LDA predicts that the (110) surface of Ta5W4Cu [P4/mmm] (6.8 Å film) has a work function of 4.67 eV.
HSE06 gives the Au$_{8}$Ir (110) surface [I4/mmm] (12.2 Å film) a work function of 5.06 eV.
LDA predicts that the (110) surface of Ti2NbCN2 [I4/mmm] (8.6 Å film) has a work function of 3.42 eV.
TASK predicts that the PtV$_{7}$ (100) surface [I4/mmm] (6.3 Å film) has a work function of 4.40 eV.
rMS-RPBEl predicts that the LiMgPtSb (110) surface [F-43m] (9.1 Å film) has a work function of 2.41 eV.
r²SCAN gives the CoFeNi$_{2}$Pt$_{4}$ (100) surface [I4/mmm] (5.7 Å film) a work function of 5.15 eV.
r²SCAN gives the (11-20) surface of Ti3VCN3 [R3m] (7.4 Å film) a work function of 3.27 eV.
GGA-PBEsol predicts that a thin (110)-oriented layer of Co$_{2}$Fe$_{3}$Mn$_{2}$ (about 11 Å thick (on the ordered crystal's own axes), with Ni for the outermost Co) has a work function of 4.74 eV.
HSE03 gives the Cu$_{2}$In$_{3}$Y$_{3}$ (10-10) surface [P-62m] (12.9 Å film) a work function of 3.40 eV.
r²SCAN gives a thin (110)-oriented layer of CaPt$_{2}$Y (about 10 Å thick (on the ordered crystal's own axes)) a work function of 3.20 eV.
HSE06 predicts that the (100) surface of SrAuCuGe2 [I-4m2] (4.3 Å film) has a work function of 3.62 eV.
r2SCAN+SOC gives the CHfNZr (100) surface [I-4m2] (4.6 Å film) a work function of 2.42 eV.